Simulation summary

bare TiN(100) surface, reaction Ru(tmm)(CO)3 → Ru(tmm)(CO)2* + CO* (Ru(tmm)(CO)3 = tricarbonyl(trimethylenemethane)ruthenium) at a full inhibitor layer of pinacolborane (bound by HBpin → HBpin*; 2.2 per nm²), less one molecule per cell,, simulation cell cross-section 1.78 nm² by r²SCAN+rVV10 (remark: an unconfirmed saddle; its electronic state is in doubt; the inhibitors move aside, over an unknown barrier) → Bader charge of the reacting Ti atom at the transition state 1.87 e, Bader charge of the reacting Ru atom at the transition state 0.73 e, Bader charge of the reacting C atom at the transition state 0.75 e